Calculated properties

We ran PBEsol on fcc La in Fm-3m and found that its mean density of states in a window of roughly ±0.2 eV centred on EF is 1.780 states/eV per atom, its Fermi-surface average of vF is 4.663 10⁵ m/s, its direction-averaged Drude plasma frequency is 6.127 eV and its orientation-averaged ρλ product is 6.798 10⁻¹⁶ Ω m².